Simulation summary

We ran optB86b-vdW on AbC CbA-stacked bilayer SnSe<sub>2</sub> with antiparallel layer orientation (compressive normal stress of 8 GPa across the layers, letters run bottom to top, capital letters denote anions) (remark: not checked against measurements; sensitive to the choice of valence shells) and found that its relative stacking energy (enthalpy) with AbC AcB set to zero is 657.98 meV per unit cell and its interlayer distance between facing atomic planes is 3.162 angstrom.